Computed values

Calculations on B substituting for C (site 1 of 3) in SnSi5C3Ge3 [Pmm2] (1 in 12) with HSE06 hybrid DFT yield a density of states N(E) averaged over approximately E_F ± 0.4 eV of 0.074 states/eV per atom.

Calculations on a (112̄0) slab of Al₃CoNi₂Ru₂ [#160] (10.2 Å film) with HSE06 hybrid DFT yield a calculated VBM–CBM gap of 0.00 eV.

With r2SCAN+SOC, we obtain for a neutral Ti antisite on the Sb site in Sb₂TaTi₅ [#115] (32-atom cell, from the pure elements) (remark: doubtful: it includes the strain energy of another functional's geometry) an energy of formation of 1.40 eV.

With LDA (VWN)+SOC, we obtain for Mg₁₄ScY [#123] a density of states N(E) averaged over approximately E_F ± 0.4 eV of 0.531 states/eV per atom.

With PET-OMAD-S (machine-learned potential), we obtain for Zr3In2Ga [P4/mmm] an elastic constant C44 of 78.76 GPa, an isotropic Poisson ratio (VRH) of 0.296, an aggregate compressional wave velocity V_P of 4.591 km/s, a transverse wave speed c_T in a polycrystalline solid of 2.472 km/s and a Θ_D (elastic) of 301.9 K.

Calculations on a (010) slab of Al₂Ba₂Zn [#71] (6.8 Å film) with HISS+SOC yield an E_vac − E_F of 2.60 eV.

With r2SCAN+rVV10, we obtain for a neutral Ti antisite on the Ta site (6-fold site) in Si₄Ta₃Ti₃ [#5] (30-atom cell) a density of states N(E) averaged over approximately E_F ± 0.4 eV of 0.368 states/eV per atom.

Calculations on a neutral Nb interstitial in Nb3Ni5Sb5 [C2] (26-atom cell, from the pure elements) with rev-vdW-DF2 (remark: doubtful: it includes the strain energy of another functional's geometry) yield an energy of formation of 0.97 eV.

Calculations on a (100) slab of Sc₃SeSi (about 15 Å thick (on the ordered crystal's own axes)) with HSE06 hybrid DFT yield an E_vac − E_F of 2.97 eV.

With HISS, we obtain for a (110) slab of Pd₅V₂ [#15] (8.7 Å film) a net magnetic moment μ of 0.79 Bohr magnetons per atom.

With HSE06 hybrid DFT, we obtain for a Sn-for-Ga substitution in Cr₄GaNb [#216] (1 in 4) a ΔE_sub of 0.26 eV.

With DFT (PBEsol), we obtain for a Sb-for-Te substitution (site 1 of 2) in Ge₆S₃SeTe₂ [#1] (1 in 4) a ΔE_sub of 0.60 eV.

Calculations on F₆PdTl₂ [#164] with r2SCAN+SOC (remark: doubtful) yield an effective mass of electrons of 3.44 mₑ.

Calculations on a Nb-for-Ti substitution (next to 7 Co and 7 Ti) in Co₃Ti₄ [#148] (1 in 16) with r2SCAN meta-GGA (remark: doubtful: the cells may be in different spin or electronic states, so their differences needn't come from the stated change) yield a density of states N(E) averaged over approximately E_F ± 0.4 eV of 0.748 states/eV per atom, a spin polarisation in the vicinity of the Fermi level of 44.65 % and a net spin magnetic moment per cell of 10.1 μB.

With DFT-LDA, we obtain for IrPTe [#31] (remark: doubtful: the gap is so narrow that the bands may be inverted) an orientationally averaged effective hole mass (harmonic average) of 0.272 mₑ.

Calculations on a Fe-for-Nb substitution in a sheet of niobium ditelluride (1 in 12) with HISS (remark: doubtful: the cells may be in different spin or electronic states, so their differences needn't come from the stated change) yield a calculated maximum bandgap in the neighbourhood of the Fermi energy of 0.513 eV, a calculated gap between the highest occupied and lowest unoccupied levels of 0.513 eV and a net spin magnetic moment per cell of 9 μB.